Compound & Theory & Result \\
\hline
CuInTe2(110) covered by CrSi2(10-10) & r2SCAN+rVV10 & ideal work of separation 1.76 J m⁻²; smallest cross-interface atomic separation 2.37 Å; interfacial dipole -0.69 eV \\
PrMg(100) covered by TaN(10-10) (P-6m2) & r2SCAN+rVV10 & ideal work of separation 2.37 J m⁻²; smallest cross-interface atomic separation 2.37 Å; contact potential difference 2.88 eV \\